Calculated properties

1. cyclo[C(C(CH₂)(CH₃))CHCHC(CH₂)CHCH]* → cyclo[C(C(CH)(CH₃))CHCHC(CH₂)CHCH]* + H* on Ru(0001): optB88-vdW//rev-vdW-DF2 (remark: not checked against measurements) ΔrE for separately adsorbed species -0.17 eV